Simulation summary

r2SCAN-D4//ωB97X-D3(BJ) run on the product complex of the gas-phase silylation Co(CH2CHCH2)(CO)3 + SiH2Cl2 → Co(SiHCl2)(CO)3 + CH3CHCH2, singlet (remark: not checked against measurements) finished: enthalpy relative to the separated reactants at 298 K = -81.8 kJ/mol